Computed values

HSE06 on r²SCAN geometries gives an In atom (bonded to 6 O; to 5 O without the defect; 3.72 Å from the defect) at an O vacancy holding one H (charge +1; as H on metal; the missing O was bonded to 1 In and 2 Ga; nearest metals Ga at 2.1 Å, Ga at 2.5 Å, In at 3.1 Å, Ga at 3.2 Å and Ga at 3.6 Å) in amorphous In-Ga-O with In:Ga = 2:1 (remark: such values missed their lab check, which had only other elements; a learned potential made the glass) a ¹¹⁵In nuclear quadrupole coupling constant (C_Q) of -201 MHz.